Simulation summary

| formula | space group | case | functional | remark | result |
|---|---|---|---|---|---|
| YScFe2CGe2 | Cm | neutral Fe-on-C antisite, 28-atom cell | PBEsol | - | electronic density of states near the Fermi level (within about 0.4 eV) 0.622 states/eV per atom |
| HfMoAs | P31m | Sn_As center (9-fold site), 1/9 substitution | HSE12s | - | electronic density of states near the Fermi level (within about 0.4 eV) 0.392 states/eV per atom |
| MnFeAl2 | I-4m2 | Fe_Mn× center, 36-atom supercell, referenced to the pure elements | r²SCAN | - | formation energy 0.11 eV |
| Ba3NiN2O | P4/mmm | V_O× center, 28-site supercell | r²SCAN | - | average outward displacement of the defect's nearest neighbors 0.133 Å; largest displacement of a host atom 0.140 Å |
| Pt5Ni3Ge7Si | Pm | As substituting for Ge (site 7 of 7), 1 in 21 | HSE06 | - | electronic density of states near the Fermi level (within about 0.4 eV) 0.234 states/eV per atom |
| WMo11 | Immm | V_Mo× center (site 5 of 5), 24-site supercell | optB88-vdW | - | electronic density of states near the Fermi level (within about 0.4 eV) 0.709 states/eV per atom |
| SrMg2InSn | I4mm | La_Sr center, 1/9 substitution | PBEsol | - | ΔE_sub 0.00 eV |
| β-germanium(IV) nitride | P63/m | Ni_Ge center, 16.7% Ni-doped | r²SCAN | doubtful: the moment doesn't fit the electron count, so bands are partly filled on this k-mesh | net spin magnetisation per cell 2.75 Bohr magnetons; maximum local spin moment 1.451 Bohr magnetons |
| Mg5VO6 | C2/m | F_O center (site 2 of 2), 1/18 substitution | HSE06 | - | ΔE_sub 2.69 eV |
| Ni6Zn2Ge | P-62m | O_i× center, 27-site supercell | r²SCAN | - | electronic density of states near the Fermi level (within about 0.4 eV) 0.781 states/eV per atom |
| Y2Co4GaGe3 | C222 | Al_Ge center (4-fold site), 1/9 substitution | PET-OMAD-S (machine-learned potential) | - | ΔE_sub 0.22 eV |
| BaMg2AuSi | I4mm | - | rMS-RPBEl | - | electronic density of states near the Fermi level (within about 0.2 eV) 0.390 states/eV per atom |
| H2MnPCO6 | C2/m | Si_P center, 1/4 substitution | HISS | - | calculated maximum bandgap in the neighbourhood of the Fermi energy 3.692 eV; calculated E_gap (HOMO-LUMO) 0.000 eV; net spin magnetisation per cell 19 Bohr magnetons; maximum local spin moment 4.460 Bohr magnetons |
| Nb2GaC MAX phase | P63/mmc | (11-20) surface, 4.7 Å film | r²SCAN | - | E_vac − EF 3.61 eV |
| SrPb2Ti3O9 | Pm | V_Pb× center (site 1 of 2), 30-site supercell | PBEsol | - | calculated E_gap (HOMO-LUMO) 0.816 eV |
| RuPtAl4 | R-3m | - | MS2 | - | electronic density of states near the Fermi level (within about 0.4 eV) 0.451 states/eV per atom |
| YAu2 | I4/mmm | - | PBEsol | - | atomic volume 20.2 A^3/atom |
| TaPtZn2 | P4mm | (110) surface, 8.0 Å film | vdW-DF3-opt1 | - | E_vac − EF 4.68 eV |
| BaCa2Mg(110) surface | P4/mmm | t_film = 5.5 Å | PBEsol | - | electronic density of states near the Fermi level (within about 0.2 eV) 1.393 states/eV per atom |
| ordered CdS0.5Se0.5 | Pm | Cu_Cd center (site 1 of 6), 1/12 substitution | r²SCAN | doubtful: the moment doesn't fit the electron count, so bands are partly filled on this k-mesh | net spin magnetisation per cell 0.827 Bohr magnetons; maximum local spin moment 0.292 Bohr magnetons |
| CaAlSiH(11-20) surface | P3m1 | t_film = 6.2 Å | HSE06 | - | calculated energy band gap 0.89 eV |
| SrCa7 | Fm-3m | Ba substituting for Sr, 1 in 4 | r2SCAN+SOC | - | electronic density of states near the Fermi level (within about 0.4 eV) 1.123 states/eV per atom |
| HfZr2Cu | P4/mmm | neutral Zr interstitial, 32-atom cell, from the pure elements | r2SCAN+SOC | doubtful: it includes the strain energy of another functional's geometry | formation energy 3.58 eV |
| ordered InAs0.75Sb0.25 | P-4m2 | S_As center (site 2 of 2), 1/12 substitution | HSE06 | - | calculated E_gap (HOMO-LUMO) 0.000 eV |
| K2AuAgO4 | Amm2 | V_O× center (site 1 of 2), 32-atom supercell, referenced to the pure elements | SevenNet-l3i5 (machine-learned potential) | - | formation energy 1.47 eV |
| Hf6In5Sb | Cmmm | Cd_In center (site 2 of 3), 1/15 substitution | HSE06 | - | electronic density of states near the Fermi level (within about 0.4 eV) 0.480 states/eV per atom |
| Ru2CoCuAl4 | - | (110) film, about 8 Å thick | PBEsol | - | E_vac − EF 4.82 eV |
| Ti2SnN | P63/mmc | - | PET-OMAD-S (machine-learned potential) | - | lowest zone-centre optic mode frequency (negative when imaginary) 66.08 cm-1 |
| CoNi4(100) surface | C2/m | t_film = 10.6 Å | r2SCAN-L | - | electronic density of states near the Fermi level (within about 0.2 eV) 1.251 states/eV per atom; degree of spin polarisation around EF -77.61 %; maximum local spin moment 1.848 Bohr magnetons |
| Cs2PoI6 | Fm-3m | - | LAK | - | calculated energy band gap 2.05 eV |
| Si7C5 | Pm | - | HSE06 | - | electronic density of states near the Fermi level (within about 0.4 eV) 0.124 states/eV per atom |
| WSTe | Pmma | two-dimensional structure, 3 monolayers | rVV10 | - | electron affinity 4.05 eV |